Compound, Case, Functional, Remark, E_seg at the most stable site vs. the same site type in bulk CoSi2 (negative if bound) [eV]
titanium substituting for Si at the Σ3 (112)[1-10] symmetric tilt grain boundary in fluorite CoSi2, 0.96 solute atoms per nm², DFT-r2SCAN, not checked against measurements, -0.70